Simulation summary

In4GaP2As3 in R3m by PET-OMat-S (machine-learned potential) → E_f -0.22 eV atom⁻¹
AgHf₂N₃ in No. 166 by PBE → hole conductivity effective mass (directional harmonic mean) 1.796 m_e
ordered Al₀.₂In₀.₄Ga₀.₄P₀.₆As₀.₄ in No. 8 by r2SCAN (remark: doubtful: it includes the strain energy of another functional's geometry) → E_f -0.46 eV atom⁻¹
WN in P63/mmc, (10-10) surface, 9.8 Å film by MACE-MPA-0 (machine-learned potential) → E_surf 1.67 J m⁻²
LiCu₃ in No. 139, (100) surface, slab thickness = 9.1 Å by PBE → work function φ 3.75 eV
magnesium germanium nitride in No. 156, (11-20) surface, slab thickness = 9.6 Å by MS2 (remark: doubtful: it includes the strain energy of another functional's geometry) → E_surf 1.23 J m⁻²
ordered Sn₀.₂₅Ge₀.₇₅S₀.₅Se₀.₅ in No. 6 by LDA → hole conductivity effective mass (directional harmonic mean) 0.552 m_e
lithium thiogallate in No. 122, (110) surface, slab thickness = 10.0 Å by HSE06@PBE → EA 3.26 eV
ordered Si₀.₅Ge₀.₅O₂ in No. 4, (100) surface, slab thickness = 13.2 Å by PBEsol → calculated electronic band gap 0.98 eV
PtCuAl4 in R-3m, (11-20) surface, 6.2 Å film by r²SCAN+SOC (remark: doubtful: it includes the strain energy of another functional's geometry) → E_surf 1.49 J m⁻²
Ta₂NbTe₆ in No. 12, (010) surface, slab thickness = 3.6 Å by r2SCAN → DOS near E_F (about ±0.2 eV) 0.646 states/eV per atom
nickel monosilicide in No. 59 by PBE → DOS near E_F (about ±0.2 eV) 0.274 states/eV per atom, average band velocity magnitude at E_F 5.870 10⁵ m/s
SnPb₅C₂Ge₄ in No. 5 by PET-OMAD-S (machine-learned potential) → bulk modulus K 51 GPa
Al3PAsSb in Cm, (010) surface, 8.2 Å film by PBEsol → mean nearest-neighbour distance 2.413 Å, height difference between the highest and lowest nuclei in the film 6.983 Å, shortest interatomic distance d_min 2.325 Å
ordered Mg₀.₅Zn₀.₅O in No. 65, (010) surface, slab thickness = 3.9 Å by r2SCAN → mean nearest-neighbour distance 1.902 Å, height difference between the highest and lowest nuclei in the film 2.712 Å, shortest interatomic distance d_min 1.888 Å
2H-tungsten ditelluride, free-standing 2D crystal, 1 layer thick by HSE06@PBE → ionization potential (IP) 4.71 eV
WMo in P21/m, (001) surface, 15.6 Å film by EAM (force field) → E_surf 2.49 J m⁻²
PdZnAl₄ in No. 97, (100) surface, slab thickness = 12.4 Å by PBE → mean nearest-neighbour distance 2.568 Å, height difference between the highest and lowest nuclei in the film 10.63 Å, shortest interatomic distance d_min 2.511 Å
BiSb₃SeTe₅ in No. 8 by PET-OMat-S (machine-learned potential) → arithmetic mean of the Voigt and Reuss shear moduli 7.18 GPa, Hill-averaged Young's modulus 17.41 GPa
SnGeSi₁₀ in No. 8, neutral germanium self-interstitial, 36 atoms per supercell, pure elements as reference by SCAN (remark: doubtful: it includes the strain energy of another functional's geometry) → formation energy E_f 3.72 eV
SrMgCuSb₂ in No. 156 by PET-OMAD-S (machine-learned potential) → bulk modulus K 45 GPa
Mg2AgCuAs2 in P-4m2 by SevenNet-0 (machine-learned potential) → arithmetic mean of the Voigt and Reuss shear moduli 11.75 GPa, Hill-averaged Young's modulus 33.53 GPa, C11 100.7 GPa, C12 69.76 GPa, C13 59.70 GPa, C33 108.0 GPa
AgCuAl₂ in No. 160 by MACE-MPA-0 (machine-learned potential) → arithmetic mean of the Voigt and Reuss shear moduli 30.25 GPa, Hill-averaged Young's modulus 81.75 GPa, C11 121.9 GPa, C12 74.68 GPa, C13 67.41 GPa, C33 169.0 GPa
HfZr₅Au₂Ag in No. 42 by LDA → DOS near E_F (about ±0.2 eV) 0.608 states/eV per atom